Computed values

formula & space group & system & functional & remark & result \\
\hline
5-fold site on the GaF$_3$(01-12) surface & - & ligand transfer F* + BCl3 → Cl* + BFCl2, which hands Cl to a top Ga atom (originally bonded to 5 F; already with 1 Cl in place of as many F), 2.01 nm² slab cell & RPBE//r2SCAN+rVV10 & not checked against measurements; other bonds change too; the ligand ends on another atom & E$_{rxn}$, isolated reactants to isolated products -0.95 eV; desorption energy of the product molecule -1.00 eV \\
fluorinated wurtzite ZnO(10-10) with 11.9 F per nm² & - & C atom (bonded to H and 2 O) of intact adsorbed HCOOH, adsorbed at an areal density of 0.75/nm² & r2SCAN ΔSCF on r2SCAN+rVV10 geometries & its lab check passed, but had no case like this; the surface is metastable, as it has a lower form; at best metastable, as a reacted form is lower; less sure, as electrons probably drifted into a level that the hole pulls down & binding energy E$_b$ of the carbon 1s level with respect to the vacuum level of the surface without adsorbates (calibrated to one measured line) 295.58 eV \\
cubic boron nitride & - & B$_{\mathrm{N}}$, total magnetic moment 1 μB for q = +1 and 2 μB for q = 0 & HISS & the spin is unsure; a lower electronic state was found; such values missed their lab check & relaxation energy in charge state +1, from the equilibrium geometry of charge state 0 1.02 eV; S (q = +1, from the q = 0 geometry) 11; effective phonon energy ħΩ in charge state +1, along the +1/0 configuration coordinate 89 meV; relaxation energy in charge state 0, from the equilibrium geometry of charge state +1 1.52 eV; S (q = 0, from the q = +1 geometry) 13; effective phonon energy ħΩ in charge state 0, along the +1/0 configuration coordinate 117 meV \\
the product complex of the gas-phase abstraction Sc(acac)3 + OH → Sc(CH3C(O)CHC(CH2)O)(acac)2 + H2O & - & doublet; acac: acetylacetonate & ωB97X-D3(BJ) & - & entropy minus the summed entropies of the isolated reactants, all at 1 bar and 298 K -125.8 J/(mol K); net Hirshfeld charge on the first reactant moiety 0.21 e; net spin population on the first reactant fragment 1.00 \\
a-In-Zn-O (cation ratio In:Zn = 5:1) & - & O atom (neighbours In at 2.11 Å (which has 5 O), In at 2.14 Å (5 O), In at 2.20 Å (5 O); 3.22 Å from the defect) at an O vacancy (charge +2; the missing O was bonded to 3 In; nearest metals In at 2.3 Å, In at 2.5 Å, In at 3.0 Å, In at 3.6 Å and In at 3.7 Å) & r2SCAN ΔSCF & not checked against measurements; a learned potential made the glass; includes a lasting rearrangement of the glass; without the cell's charged background, about 0.2 eV higher per unit of positive charge & XPS chemical shift ΔE$_b$ of the O 1s level relative to its mean in the defect-free film -0.10 eV \\
wurtzite aluminium nitride & - & (Vac$_{\mathrm{Al}}$–Sc$_{\mathrm{Al}}$) defect complex, charge -2, spin 1/2, about C1 symmetry, nucleus: Al with 4 N at 1.87 to 1.90 Å, 1.87 Å from the atom with the most spin, the higher in isotropic coupling's size of 2 such & DD-PBE0 on HSE06 geometries & the isotropic part lacks core polarization & isotropic component of the aluminum-27 hyperfine interaction -29.3 MHz; ²⁷Al anisotropic hyperfine constant b (A∥ = a + 2b) 1.24 MHz \\
Al(CH3)F2 adsorbed on Pt(111) & - & - & RPBE//rev-vdW-DF2 & the same calculation in rev-vdW-DF2 missed its lab check on binding energies; a bond is so stretched that an adsorbate may be little more than its pieces & harmonic free energy of adsorption at 10 Pa and 200 °C 0.46 eV; harmonic free energy of adsorption at 10 Pa and 300 °C 0.71 eV; harmonic free energy of adsorption at 10 Pa and 400 °C 0.97 eV \\
hydroxylated (101) face of α-cristobalite (SiO$_2$) bearing 4.9 Q³ silanols per nm² & - & etch step (*O)2SiF2 + HCl(g) + NH3(g) → (*O)SiClF2 + *OH + NH3(g) (HCl breaking the Si-O back bond, with NH3 as the proton's relay; once the site has reacted with 1 HF), A$_{cell}$ = 1.63 nm² & RPBE//r2SCAN+rVV10 & r2SCAN+rVV10 missed its lab check on barriers; a higher saddle may lie on the way; the saddle covers only a later part of the step; the saddle covers only part of the step & transition-state energy relative to the adsorbed products 0.12 eV \\
tetragonal SrTiO3 & I4/mcm & Mo on Ti's site, net spin 1 μB at charge +1 and 2 μB at charge 0 & DFT-HSE06 & the carrier changes its orbital on the way; depends on the cell's size; may include a distortion of the host itself; such barriers missed their lab check, and real ones can be far lower & classical barrier for electron capture at charge state +1 (configuration-coordinate diagram) 0.03 eV; Marcus-theory energy barrier to electron capture, initial charge +1 0.03 eV; ΔE$_b$ for h⁺ capture (Marcus), initial charge state 0 1.01 eV \\
exchange reaction GeCl$_3$CH$_2$CH$_3$(g) + Zn(C$_2$H$_5$)$_2$(g) → GeCl$_2$(CH$_2$CH$_3$)$_2$(g) + Zn(C$_2$H$_5$)Cl(g) & - & - & PW6B95-D3(BJ)//ωB97X-D3(BJ) & not checked against measurements & Δ‡H at 298 K (singlet PES, referenced to separated reactants) 56.3 kJ/mol \\
amorphous In-Ga-Zn oxide (In:Ga:Zn = 1:2:1) & - & Ga atom (bonded to 4 O; 3.98 Å from the defect) at interstitial H (charge -1; as H on metal; nearest metals Ga at 1.6 Å, In at 2.1 Å, Zn at 2.9 Å, Zn at 3.4 Å and Zn at 3.4 Å) & DFT-r2SCAN & not checked against measurements; a learned potential made the glass; usually not the lowest form at this charge; includes a lasting rearrangement of the glass; without the cell's charged background, about 0.2 eV higher per unit of positive charge; with the core hole its sign may differ & Ga 1s XPS binding energy shift (initial-state approximation) referenced to the mean of all Ga sites in the defect-free film 0.71 eV; initial-state chemical shift of the Ga 1s XPS binding energy from the same atom's defect-free value 0.09 eV \\
bare m-ZrO$_2$(-111) surface & - & top Zr atom (originally bonded to 6 O) carrying 3 dmae (the surface has 3 H on its O atoms; dmae = 2-dimethylaminoethoxide), 1.33 nm² slab cell & r2SCAN+rVV10 & a state may be metastable; crowded by its periodic images & Bader net atomic charge (NAC) of Zr 2.69 e; total Bader charge of the ligands -2.05 e; outward relaxation of the Zr atom 0.14 Å; shortest zirconium–surface bond length 2.05 Å; residual coordination number of the Zr atom to the surface 4 \\
Ge_Ga defect near the Al$_2$O$_3$-on-GaN(0001) interface & - & Al$_2$O$_3$/GaN interface 1, gallium-polar (0001) orientation of the GaN, 3.5 Å into the GaN & DFT-HSE06 & one site in one model; shallow levels aren't counted & thermodynamically stable charge state for all Fermi levels in the GaN gap 1 e \\
an SnS-type monolayer of Sn2STe (Sn and S above, Sn and Te below) & - & relaxed from a polar start & HSE06 on r2SCAN+rVV10 geometries & not checked against measurements & minus the ionisation energy measured to the vacuum above, at 0.82 of the way from Γ to X -4.385 eV; conduction band minimum at 0.89 of the way along Γ–Y relative to the top vacuum level -3.154 eV \\
an adlayer of C2H5 on Al/Ru-terminated RuAl(110) & - & 1.01 nm² cell & rev-vdW-DF2 & a forced packing, past saturation & Φ at 9.9 adsorbates per nm² 3.25 eV; Bader net charge per adsorbed species (mean) at 9.9/nm² -0.38 e \\
amorphous InGaZnO_x (In/Ga/Zn molar ratio 2/1/1) & - & O atom (bonded to 2 In and 2 Zn; 3.33 Å from the defect) at an O vacancy (charge +2; the missing O was bonded to 1 In, 2 Ga and 1 Zn; nearest metals In at 1.9 Å, Ga at 2.2 Å, Zn at 2.2 Å, Ga at 2.3 Å and Zn at 2.9 Å) & HSE06 on r2SCAN geometries & such values missed their lab check; a learned potential made the glass & ¹⁷O quadrupolar coupling constant C_Q 3.52 MHz \\
the reaction W(cyclo[CCHCHCHCHCH])* → W* + cyclo[CCHCHCHCHCH]* on W(110) & - & - & RPBE//rev-vdW-DF2 & this method puts whole depositions too far uphill; an adsorbate's ring lies on the surface, and has nearly left its metal & reaction energy for separately adsorbed reactants and products 0.34 eV \\
reaction Ni(acac)2(g) + 8 O2(g) → Ni(s) + 10 CO2(g) + 7 H2(g) & - & acac: acetylacetonate & RPBE//rev-vdW-DF2 & this method missed its lab check, putting depositions too far uphill & ΔE$_{elec}$ of reaction -30.44 eV; Gibbs free energy change at 200 °C for gaseous reactants and products each at 1 bar -36.13 eV; Gibbs free energy change at 300 °C for gaseous reactants and products each at 1 bar -37.08 eV; Gibbs free energy change at 400 °C for gaseous reactants and products each at 1 bar -38.04 eV \\
clean (2×2) adatom-reconstructed Si(111) surface, with rest atoms, after uptake of 7.8 F atoms/nm² & - & 1.53 nm² slab cell & rev-vdW-DF2//r2SCAN+rVV10 & a rebuilt layer, which a real surface needn't reach; r2SCAN+rVV10 missed its lab check on level shifts & shift of the vacuum level from the unmodified surface, relative to the potential deep in the slab 1.22 eV \\
gaseous GeMeCl2 & - & name: dichloro(methyl)germanium & binary-encounter-Bethe (BEB) theory on Hartree-Fock orbitals with an ωB97M-V threshold & this method missed its lab check & maximum total EI cross section 12.2 Å² \\
GaAs & F-43m & Mn on Ga's site at the Ga core of the Lomer edge dislocation, Burgers vector 1/2⟨110⟩, line along ⟨110⟩, glide plane (001), core structure: 5/7 ring, one defect per 16.0 Å of line & DFT-r2SCAN & the crystal between the cell's cores is strongly sheared & Mn nearest-neighbour distance at the dislocation core (q = -1) 2.57 Å; Löwdin atomic charge of Mn at the dislocation core (defect charge state -1) 1.09 e; m$_{Hirshfeld}$(Mn) at the dislocation core, q = -1 4.49 Bohr magnetons; distance r from the core center, most stable site, charge state -1 4.2 Å; ΔV/V (Voronoi) of its most favorable site in the clean core (q = -1) 11.0 % \\
a-Ga-Zn-O (cation ratio Ga:Zn = 1:5) & - & Zn atom (bonded to 4 O; to 5 O without the defect; 2.23 Å from the defect) at an O vacancy (charge +2; the missing O was bonded to 4 Zn; nearest metals Zn at 2.0 Å, Zn at 2.2 Å, Zn at 2.6 Å, Zn at 2.9 Å and Zn at 3.3 Å) & DFT-r2SCAN & not checked against measurements; a learned potential made the glass; without the cell's charged background, about 0.2 eV higher per unit of positive charge; with the core hole its sign may differ & Zn 1s XPS binding energy shift (initial-state approximation) referenced to the mean of all Zn sites in the defect-free film -0.22 eV; initial-state chemical shift of the Zn 1s XPS binding energy from the same atom's defect-free value 0.33 eV \\
N on O's site near the interface of amorphous HfO2 on amorphous In2O3 & - & 2.3 Å into the amorphous In2O3 from interface 1 & DFT-HSE06 & one site in one model; a metastable level; the glass itself may hold the carrier; includes a wider rearrangement of the stack; this method missed its lab check & +3/+2 CTL referenced to the VBM of amorphous In$_2$O$_3$ 1.53 eV; 0/-1 CTL referenced to the VBM of amorphous In$_2$O$_3$ 1.89 eV \\
amorphous InGaZnO_x (In/Ga/Zn molar ratio 5/1/3) & - & O atom (bonded to 3 In and 1 Ga; 3.04 Å from the defect) at an O vacancy holding two H (charge +2; as one H on metal and a hydroxyl; the missing O was bonded to 2 In and 2 Zn; nearest metals In at 1.9 Å, Zn at 2.1 Å, Zn at 2.2 Å, In at 2.6 Å and Zn at 3.7 Å) & DFT-r2SCAN & such values missed their lab check; a learned potential made the glass & ¹⁷O quadrupolar coupling constant C_Q -1.53 MHz; electric field gradient asymmetry parameter 0.74 \\
CH3N(CH2)CH2 adsorbed on Al/Cu-terminated η2-CuAl(001) (axes b < c < a) & - & - & rev-vdW-DF2 & this method missed its lab check & ΔE$_f$ (vs. CH$_4$(g), NH$_3$(g), H$_2$(g)) 1.75 eV \\
rutile magnesium difluoride & No. 136 & Au$_{\mathrm{i}}$ & r2SCAN with HSE06 band edges & a further charge may be stable; a lower state may be missing & lower limit of the stable charge states -1 e \\
AlN:Mg,Ge (4.17 and 4.17 cat%, respectively), layered hexagonal structure with the layers fixed flat & - & unstressed, disorder represented by a single Al$_{44}$Mg$_2$Ge$_2$N$_{48}$ quasirandom cell & HSE06 on r2SCAN+rVV10 geometries & not checked against measurements & E$_{VBM}$ − E$_{VBM}$(wurtzite), aligned at the anions 1.02 eV; E$_{CBM}$ − E$_{CBM}$(wurtzite), aligned at the anions -0.01 eV \\
interstitial H in amorphous In-Ga-Mg oxide (In:Ga:Mg = 1:1:1) & - & 154-atom sample no. 2 & HISS + transition-state theory with r2SCAN prefactors & a learned potential made the glass; the activation energy is too high, to judge by measurements on In-Ga-Zn oxides & lg(D / cm² s⁻¹) at 100 °C for q = +1 -16.1; lg(D / cm² s⁻¹) at 200 °C for q = +1 -13.1; lg(D / cm² s⁻¹) at 300 °C for q = +1 -11.2; lg(D / cm² s⁻¹) at 400 °C for q = +1 -9.9 \\
methyl-terminated OSG (SiCOH) with Me/Si ≈ 0.33 (Si$_{30}$C$_{10}$O$_{55}$H$_{30}$ cell) & - & reaction Si-O + H2S → Si-SH + H-O of one molecule with one Si-O bond, one 1.63 Å bond chosen for a low-energy final state, first coordination shell 3 O + 1 C around the attacked Si and 2 Si around the leaving O, whose bond angle is 151° & r2SCAN+rVV10 & barely checked against measurements; the glass is a bond-switching model; probably about 0.2 eV too low, to judge by coupled cluster on molecules & TS energy (relative to the isolated molecule and bare glass) 1.63 eV; E$_{TS}$ − E(lowest state of the molecule beside the bond) 1.60 eV \\
adsorbate-free Rh(111) & - & C atom (bonded to H and 2 C, and to Rh of the surface; one of 4 alike) of intact adsorbed RuCp2, adsorbed at an areal density of 1.01/nm² & PBEsol ΔSCF on r2SCAN+rVV10 geometries & not checked against measurements; partly dissociated, with a bond stretched by over 18%; at best metastable, as a reacted form is lower & work-function-corrected C 1s BE shift (adsorbate-free surface Φ added) relative to C bonded to H, 2 C and Ru in gas-phase Ru(C5H5)2 -1.10 eV \\
added W atom in a-GeSe & - & net charge +6, Fermi energy at midgap, cell average over ground-state sites & PBEsol on r2SCAN geometries & not checked against measurements; a learned potential made the glass & solution energy relative to bulk W 3.54 eV; solution energy referenced to the isolated W atom -5.60 eV \\
Si$_{0.5}$Ge$_{0.5}$(100) with all dimers as OH–Si–Ge–H, alternating in orientation along the row & - & F atom (bonded to Si of the surface) of reacted XeF2 (split into Xe (with no bond to the surface), F (on Ge) and F (on Si)), adsorbed at an areal density of 0.82/nm² & PBEsol ΔSCF on r2SCAN+rVV10 geometries & not checked against measurements; one random arrangement of the alloy; other products may be lower & F 1s binding energy shift relative to F bonded to Xe in gas-phase XeF$_2$ -1.29 eV \\